Compound & Symmetry & Method & Length of lattice vector a [Å] & Unit-cell edge length c [Å] & Volumetric mass density [g cm⁻³] & avg. NN distance r$_{NN}$ [Å] \\
\hline
Mn$_{3}$PtNi$_{4}$ & I4/mmm & GGA-PBEsol & 3.551 & 14.33 & 10.93 & 2.452 \\